First-principles data

Zr2O (P-3m1); r²SCAN; bulk modulus 172 GPa
CuSn2As3 (Cc); r2SCAN+rVV10; bulk modulus 66 GPa
Al1 Ga3 N4 (Pm); r²SCAN; bulk modulus 201 GPa
Ag2ZnSnS4 (I-4); r²SCAN; bulk modulus 61 GPa